DFT results

| Crystal | Symmetry | System | Functional | Remark | Result |
|---|---|---|---|---|---|
| Nd(IO3)3 | P21/c | Ca on Nd's site | r2SCAN with HSE06 band edges | 4f levels left out | (+/-) defect level above the top of the valence band 1.06 eV; (+/-) defect level below the bottom of the conduction band 3.85 eV |
| α-quartz silica | #154 | As interstitial migration, q = -1 | DFT (r2SCAN) | - | migration energy barrier along the [0 0 1] direction 0.84 eV; upper bound on the 3D migration barrier 1.23 eV |
| sinoite (disilicon dinitride oxide) | - | B_Si-C_N associate | hybrid DFT (HSE06) | B_Si–C_N can rearrange into a lower defect | E_bind (Fermi energy at mid-gap, positive if bound) -0.30 eV; E_bind (Fermi energy at the conduction band edge, positive if bound) -1.10 eV; E_bind (neutral pair from neutral constituents, positive if bound) 0.70 eV |
| strontium titanate (SrTiO3) | #167 | Ti_i center | DD-RSH-CAM | By its imaginary polar vibration the perfect crystal would distort at 0 K, and these numbers are for the undistorted form | (4+/3+) defect level above the top of the valence band 2.85 eV; (4+/3+) defect level below the bottom of the conduction band 1.48 eV |
| Mg3HgSe4 | #31 | H_i center | r2SCAN+rVV10 with HSE06 band edges | further charges may be stable | (+/-) defect level above the top of the valence band 2.02 eV; (+/-) defect level below the bottom of the conduction band 0.55 eV |
| Sr2V0.467Rh0.533O4 | I4/mmm | random alloy | r2SCAN+U | - | heat of formation -2.66 eV/atom |
| rutile tin dioxide | #136 | N_O center | r2SCAN with HSE06 band edges | further charges may be stable | E_ZPL (hole capture, initial charge -1) 2.57 eV; lattice relaxation energy for hole capture by the -1 charge state 0.89 eV; avg. phonon energy (h⁺ capture at q = -1) 54 meV; lower bound on the Huang–Rhys factor S for hole capture in charge state -1 16.6; classical hole capture barrier from the configuration coordinate diagram (initial charge -1) 0.79 eV; PL peak position for radiative hole capture by the -1 charge state 1.67 eV |
| klebelsbergite (Sb4O4(SO4)(OH)2) | - | - | r2SCAN with HSE06 band edges | - | p-type doping limit above the VBM 1.39 eV; n-type doping limit below the CBM 2.24 eV |
| TlGaI4 | P21/c | (010) surface, ending in I (out of GaI) over I, I, Ga (out of GaI), I, Tl, Tl, I, GaI, I, I, I, I, GaI and I, from the bulk band edges | r2SCAN+rVV10 | - | CBM depth below vacuum 3.72 eV |
| Sr2Cu2HfS5 | #12 | - | DFT (r2SCAN) | - | energy above the convex hull 0.0 meV per atom; crystal binding energy relative to isolated atoms 4.88 eV/atom; crystal density 5.16 g/cm³; formation enthalpy with spin-orbit coupling -1.632 eV/atom |
| corundum alumina | #167 | N interstitial migration, q = -3 | hybrid DFT (HSE06) | - | energy barrier for three-dimensional migration 2.43 eV |
| BaCr0.75Co0.25P2O7 | #2 | random mixed crystal | r2SCAN+U | - | average Cr–O bond length 2.12 Å; average Co–O bond length 2.07 Å |
| ZrSnS3 | Pnma | - | r2SCAN+rVV10 with HSE06 band edges | - | p-type doping limit above the VBM 0.14 eV; n-type doping limit below the CBM -0.19 eV |
| CaLaRh | P3m1 | - | r2SCAN+rVV10 | - | layer thickness z_max − z_min from atomic coordinates 2.97 Å; layer strain upon isolation from the bulk 1.5 %; layer-to-layer distance in the crystal 6.65 Å; closest interlayer contact distance 4.24 Å |
| rock-salt VN | Fm-3m | dilute F solute on N's site | DFT (r2SCAN) | with a chemical potential of -1.58 eV for the replaced atom | enthalpy of solution from the pure element -3.11 eV |
| monoclinic hafnium oxide | #14 | S_O-W_Hf associate | hybrid DFT (HSE06) | a level of S_O–W_Hf may be missing | (0/-) defect level above the top of the valence band 4.48 eV; (0/-) defect level below the bottom of the conduction band 1.20 eV |
| Zr2Pd2GaBi (0 0 1) surface | #122 | outermost layer a half layer of Pd, subsurface Zr, from the bulk band edges | DFT (r2SCAN) | - | IP 4.30 eV |
| ScTeSe4 (1 1 0) surface | #12 | outermost layer a half layer of Te, subsurface Se | r2SCAN+rVV10 | - | tensile surface stress τ averaged over in-plane directions 0.0 N/m |
| CaVO2 (21-34) surface | #166 | outermost layer CaVO2, subsurface CaVO2 | r2SCAN+U | - | surface energy per unit area 1.53 J/m² |
| tungsten sulfoselenide (WSeS) | #164 | F_Se center, defect formation energy minimized over growth conditions | r2SCAN+rVV10 with HSE06 band edges | - | E_f(q = +1, E_F = E_VBM) 1.24 eV; E_f(q = 0, E_F = E_VBM) 1.78 eV; E_f(q = -1, E_F = E_VBM) 3.06 eV |
| jarosite-type KFe3(SeO4)2(OH)6 (01-12) surface | - | outermost layer 2 O, subsurface 2 H, from the bulk band edges | r2SCAN+U | - | CBM depth below vacuum 4.73 eV |
| rock-salt yttrium phosphide (1 1 0) surface | - | outermost layer YP, subsurface YP | DFT (r2SCAN) | - | out-of-plane displacement of outer yttrium atoms (positive away from the slab centre) -0.20 Å; out-of-plane displacement of outer phosphorus atoms (positive away from the slab centre) 0.03 Å |
| Ga3AlN4 (0 0 1) surface | #6 | outermost layer GaN, subsurface GaN and AlN, from the bulk band edges | hybrid DFT (HSE06) | - | IP 6.60 eV |
| Gd2Ni2In (1 1 0) surface | #65 | outermost layer a half layer of In, subsurface Ni | DFT (r2SCAN) | - | work function Φ 3.78 eV |
| (Bi0.875Ru0.125)2Te3 | #166 | random mixed crystal | r2SCAN+rVV10 | - | average Bi–Te bond length 3.16 Å; average Ru–Te bond length 2.72 Å |
| SrCa3O4 | #221 | Li_Ca center, defect formation energy minimized over growth conditions | r2SCAN with HSE06 band edges | further charges may be stable | formation energy with the Fermi level at midgap -0.19 eV |
| Ti3Rh5 | #55 | - | DFT (r2SCAN) | - | Ti–Rh nearest-neighbor distance 2.52 Å |
| (Ag0.25Cu0.75)2CdGeS4 | #31 | random mixed crystal | DFT (r2SCAN) | - | average Ag–S bond length 2.51 Å; average Cu–S bond length 2.31 Å |
| CaSnF6 | #148 | Sb_Sn center | r2SCAN with HSE06 band edges | - | E_ZPL (hole capture, initial charge 0) 5.63 eV; lattice relaxation energy for hole capture by the 0 charge state 2.05 eV; avg. phonon energy (h⁺ capture at q = 0) 65 meV; lower bound on the Huang–Rhys factor S for hole capture in charge state 0 31.6; classical hole capture barrier from the configuration coordinate diagram (initial charge 0) 1.56 eV; PL peak position for radiative hole capture by the 0 charge state 3.58 eV |
| Ta3W (0 1 0) surface | #63 | outermost layer Ta3W, subsurface Ta3W | DFT (r2SCAN) | - | out-of-plane displacement of outer tantalum atoms (positive away from the slab centre) -0.06 Å; out-of-plane displacement of outer tungsten atoms (positive away from the slab centre) -0.15 Å |
| Ba3Al3As5 | #167 | C_As center, frac. coords [0.06, 0.2, 0.31], Wyckoff symbol 36f | r2SCAN+rVV10 with HSE06 band edges | further charges may be stable | (0/-) defect level above the top of the valence band 0.33 eV; (0/-) defect level below the bottom of the conduction band 1.62 eV |
| Fe0.75Mn0.25Si | P213 | random alloy | DFT (r2SCAN) | - | volume per atom 11.1 Å³/atom |